First-principles data

Formula & Symmetry & Case & experiment & Functional & Remark & Result \\
\hline
C$_2$HfTi & R-3m, No. 166 & neutral titanium antisite on the hafnium site (Ti$_{Hf}$), vs. pure elements, 28 atoms/cell & - & LDA & - & formation energy 0.3 eV \\
BrHg$_2$P & R3m, No. 160 & - & - & PBE+D3(BJ) & - & density of states within about 0.2 eV of the Fermi level 0.129 states/eV per atom \\
GeMoSi & Cmmm, No. 65 & - & - & GGA-PBEsol & doubtful: it includes the strain energy of another functional's geometry & formation energy -0.4 eV per atom \\
LaY & P3m1 & - & - & GGA-PBE & - & density of states within about 0.2 eV of the Fermi level 1.569 states/eV per atom; mean Fermi velocity 2.221 10⁵ m/s; shear modulus (Hill average) 20.22 GPa; Young's modulus (Hill average) 50.16 GPa; elastic constant C11 60.52 GPa; elastic constant C12 22.76 GPa \\
Sc2O2Se & I4/mmm & neutral Sc vacancy, 45-atom cell, from the pure elements & - & r²SCAN & - & formation energy 9.5 eV \\
rocksalt PbTe & Fm-3m, No. 225 & (001) face, 13.1 Å thick film & PbTe (Fm-3m): ionisation energy = 5 eV (sum of gap and electron affinity) & PBE+SOC & - & ionization potential 4.6 eV \\
NbP$_2$Ta & Pmm2, No. 25 & - & - & GGA-PBE & - & lattice constant a 3.325 Å; lattice constant b 3.337 Å; lattice constant c 5.764 Å; density 8.719 g/cm³; mean distance to the nearest neighbour 2.543 Å; mean distance from P to its 6 nearest neighbours 2.544 Å \\
HfSnS4 & Imma & P substituting for S (next to 1 Hf and 2 Sn), 1 in 16 & - & PET-OMat-S+D3(BJ) (machine-learned potential) & - & substitution energy 2.2 eV \\